The initial uptake of SiCl4 with no inhibitor on clean Si(100)-p(2×2) with buckled dimers vs. amorphous Al2O3 with 7.2 OH/nm² (precursor partial pressure 10 Pa) was studied in transition-state theory on HSE06-D3(BJ)//r²SCAN+rVV10 (no better than guessing on published processes) (remark: r2SCAN+rVV10 missed its lab check on sticking probabilities; first steps on ideal surfaces, not a film's selectivity; one patch of a glass that a learned potential made; the slab has a lower form; this approach missed its lab check on selectivity; uptake on Al2O3 may be too high; uptake on bare Si may be too low), where its base-10 logarithm of the relative uptake rate on bare silicon versus Al2O3 at 400 °C equals -2.0, its base-10 logarithm of the relative uptake rate on bare silicon versus Al2O3 at 500 °C equals -1.9 and its base-10 logarithm of the relative uptake rate on bare silicon versus Al2O3 at 600 °C equals -1.8.